Compound; Symmetry; Method; Remark; Electron effective mass m* [m_0]
GaB₂As₃; Imm2, No. 44; DFT-PBEsol; doubtful; 0.31
CS2; P42/mnm; HSE12; -; 1.51